Calculated properties

Calculations on indium aluminum nitride (In₂AlN₃) (Cmc2₁) with PET-OMat-S (machine-learned potential) yield an E_f of -0.4 eV per atom.
Calculations on a (110)-oriented fluorite-type SrCl₂ surface (Fm3̄m) (22.0-Å-thick slab) with SevenNet-l3i5+D3(BJ) (machine-learned potential) yield a γ_surf of 0.4 J/m^2.
Calculations on the (100) surface of cobalt copper germanide (CoCuGe₂) (Pmn2₁) (8.7-Å-thick slab) with DFT (PBEsol) yield an electron work function of 4.7 eV.
Calculations on a (001)-oriented ullmannite-type PdSbTe surface (10.0-Å-thick slab) with DFT (PBE) yield an average nearest-neighbor distance of 2.689 angstrom, a film thickness (nucleus to nucleus) of 8.208 angstrom and a minimum nearest-neighbour distance of 2.653 angstrom.
Calculations on Hf4ZrS10 (C2/m) with DFT-LDA (remark: doubtful) yield an effective mass of electrons of 0.54 mₑ.
With hybrid DFT (HSE06), we obtain for a neutral As vacancy (site 1 of 4) in In₅PAs₄ (Cm) (30-atom host supercell) a calculated widest band gap in the vicinity of the Fermi level of 0.319 eV, a calculated energy of the lowest unoccupied state relative to the highest occupied state of 0.000 eV, a total magnetization of the cell of 1 Bohr magnetons and a largest local magnetic moment (spin contribution) of 0.115 Bohr magnetons.
Calculations on S substituting for Br in Na₄AsBr (I4/mmm) (1 of 4 replaced) with DFT (PBE) yield an a of 6.744 angstrom, a length of lattice vector c of 7.599 angstrom, a mean distance between the dopant and its 8 nearest neighbours of 2.857 angstrom and a volumetric strain based on volume per atom of -1.476 %.
With hybrid DFT (HSE06), we obtain for a (112̄0)-oriented slab of GeTe (~8 Å thick, outermost Ge replaced by Pb) an EA of 3.5 eV.
Calculations on the (001) surface of manganese niobium silicide (MnNbSi₂) (P2₁) (9.5-Å-thick slab) with DFT (PBEsol) yield a DOS near E_F (about ±0.2 eV) of 0.666 states/eV per atom, a spin polarisation near the Fermi level of -4.70 % and a largest local magnetic moment (spin contribution) of 2.304 Bohr magnetons.
With PBE+D3(BJ), we obtain for Cl substituting for S (site 1 of 4) in In3GaS4 (P3m1) (25% Cl) an a of 3.754 angstrom, a length of lattice vector c of 16.22 angstrom, a mean distance between the dopant and its 3 nearest neighbours of 2.794 angstrom and a volumetric strain based on volume per atom of -1.317 %.
Calculations on sodium lithium niobium oxide (NaLiNb₂O₆) (C2/c) with SCAN (remark: doubtful: it includes the strain energy of another functional's geometry) yield an E_f of -2.7 eV per atom.
Calculations on titanium molybdenum nitride (TiMoN₂) (P3̄m1) with PET-OMat-S (machine-learned potential) yield a mean atomic volume of 10 Å^3/atom.